## halite-type GaN with scandium replacing 16.7% of the host cations, σ = 0, single SQS configuration, Ga40Sc8N48
r2SCAN+rVV10 results
average volume per cation: 19.37 Å^3

## WSi2 [I4/mmm], B migration by the interstitial mechanism, at the highest saddle for diffusion in three dimensions, B next to 2 Si and 2 W, host Si displaced off the lattice sites
r2SCAN results
nearest B–Si separation: 1.79 Å
nearest B–W separation: 2.08 Å
d(B–V_Si) with the vacancy at the nearest ideal Si site: 0.95 Å
jump length λ of the boron atom: 2.39 Å

## amorphous In-Zn mixed oxide with a molar In-to-Zn ratio of 5:1, In atom (neighbours O at 2.05, 2.12, 2.22 and 2.34 Å; nearest metal In at 3.24 Å; 3.77 Å from the defect) with the most spin in its sphere at an O vacancy holding one H (charge 0; as H on metal; the missing O was bonded to 3 In and 1 Zn; nearest metals Zn at 2.1 Å, In at 2.1 Å, In at 2.2 Å, In at 2.4 Å and In at 3.4 Å)
HSE06 on r2SCAN geometries results
remark: not checked against measurements; a learned potential made the glass; it may ionize in a larger cell; this method's Ga and In couplings were 30 to 70% too small in two measured radicals; the isotropic part lacks core polarization; this form is never the stable one in HSE06
A_iso(¹¹⁵In): 4424 MHz
¹¹⁵In hyperfine interaction along the principal axis of weakest coupling: 4329 MHz
¹¹⁵In A-tensor principal value (middle by absolute value): 4334 MHz
principal ¹¹⁵In hyperfine coupling constant of greatest magnitude: 4608 MHz

## amorphous InGaZnO4 (cooled at 270 K/ps), Ga atom (bonded to 5 O; 3.85 Å from the defect) at an O vacancy (charge +2; the missing O was bonded to 2 In and 2 Zn; nearest metals In at 2.2 Å, In at 2.4 Å, Zn at 2.7 Å, Zn at 2.9 Å and Zn at 3.1 Å)
r2SCAN results
remark: not checked against measurements; a learned potential made the glass; without the cell's charged background, about 0.2 eV higher per unit of positive charge; with the core hole its sign may differ
Ga 1s XPS binding energy shift (initial-state approximation) referenced to the mean of all Ga sites in the defect-free film: -0.02 eV
Ga 1s binding energy shift in the initial-state approximation, relative to the same atom without the defect: 0.14 eV

## missing oxygen atom in amorphous In-Ga oxide with an In-to-Ga atomic ratio of 1:2, S1 (180-atom structural model)
HSE06 + transition-state theory with r2SCAN prefactors results
remark: a learned potential made the glass; not checked against measurements; a lower path may be missing
common logarithm of the defect's diffusion coefficient in cm² s⁻¹, charge state +2, 100 °C: -18.0
common logarithm of the defect's diffusion coefficient in cm² s⁻¹, charge state +2, 200 °C: -14.2
common logarithm of the defect's diffusion coefficient in cm² s⁻¹, charge state +2, 300 °C: -11.7
common logarithm of the defect's diffusion coefficient in cm² s⁻¹, charge state +2, 400 °C: -10.0

## orthorhombic NbIrSi [Pnma], DFT-r2SCAN optimised structure, b_0 < a_0 < c_0
LAK + Boltzmann transport with a constant relaxation time results
remark: the same calculation in r2SCAN missed its lab check on Hall coefficients for a constant mean free path; a component's sign depends on the scattering that is assumed
ordinary low-field Hall coefficient R_H for B ∥ a at 295 K (negative for electrons): -4.86 ×10⁻¹⁰ m³/C
ordinary low-field Hall coefficient R_H for B ∥ b at 295 K (negative for electrons): -1.70 ×10⁻¹⁰ m³/C
initial slope dρ_H/dB of the ordinary Hall resistivity at 295 K for B ∥ c (negative if electron-like): -15.5 ×10⁻¹⁰ m³/C
directional mean of the ordinary Hall coefficient for ω_cτ ≪ 1 at 295 K (R_H < 0 for electrons): -7.36 ×10⁻¹⁰ m³/C

## clean Si(100)-p(2×2) surface with asymmetric dimers, surface Si atom (bonded to 3 Si, and to O of the adsorbate; 0.3 Å below the adsorbate-free surface's top heavy atom) beside reacted SOCl2 (split into OS (on Si) and 2 × Cl (on Si)), coverage 0.85 × 10¹⁴ cm⁻²
r2SCAN+rVV10 results
remark: other products may be lower
shortest Si–Si bond: 2.32 Å
longest Si-Si bond distance: 2.42 Å
distance from surface Si to the bonded O atom of the adsorbate: 1.68 Å

## amorphous Si3N4 with 4.3 NH2 and 4.3 NH per nm², surface Si atom (bonded to 3 N, and to O of the adsorbate; 1.9 Å below the adsorbate-free surface's top heavy atom) beside adsorbed atomic O, coverage 0.86 per nm²
r2SCAN ΔSCF on r2SCAN+rVV10 geometries results
remark: its lab check passed, but had no case like this; one small patch, and a learned potential made the glass; the surface is metastable, as it has a lower form; a bond of the surface opens
BE(Si 2p3/2) relative to E_vac of the surface prior to adsorption (single-line experimental calibration): 105.44 eV
Si 2p3/2 binding energy shift relative to the substrate peak: 0.21 eV
initial-state Si 2p3/2 chemical shift referenced to the substrate signal: 0.05 eV
final-state term of ΔE_B(Si 2p3/2) relative to the substrate peak: 0.16 eV

## amorphous SiO2 with 4.1 OH per nm², carrying the product of O-H* + RuCpEt(CO)2 → O-Ru(C5H5)(CO)2* + C2H6, H2 adsorbed, slab cell with a surface area of 1.45 nm²
transition-state theory on HSE06-D3(BJ)//r2SCAN+rVV10 results
remark: not checked against measurements; one patch of a glass that a learned potential made; the precursor's own reaction is doubtful; the slab has a lower form
lg(k_des/s⁻¹), molecular desorption, T = 350 °C: 13.1
lg(k_des/s⁻¹), molecular desorption, T = 450 °C: 13.1

## aqueous-phase scission of the silicon–oxygen bond in Si(OH)3-OSiH3 (a molecular model for SiO2) by the HF2⁻ ion, plus 2 explicit H2O, etchant conc. 1 M, proceeding associatively
ωB97M-V/SMD//B3LYP-D4 results
remark: this method missed its lab check; the change with temperature is unreliable
overall free-energy barrier ΔG‡ (80 °C, largest climb from the reactants or any earlier minimum): 51.3 kJ mol⁻¹
lg(k/s⁻¹) per bond from Eyring theory at 80 °C and c(etchant) = 1 mol/L: 5.3

## gaseous Hthd⁺, doublet, cation of: 2,2,6,6-tetramethyl-3,5-heptanedione (enol)
ωB97X-D3(BJ) results
bond distance d(O–H): 1.066 Å

## Zr2SnC MAX phase [P63/mmc], crystal structure from r2SCAN
r2SCAN with spin–orbit coupling + Boltzmann transport with a constant mean free path results
remark: the same calculation in r2SCAN missed its lab check
apparent Hall density at T = 295 K based on the magnitude of the average R_H: 3.08 ×10²² cm⁻³
carrier Hall mobility normalised to a mean free path of 1 nm at 295 K: 1.36 cm²/(V s)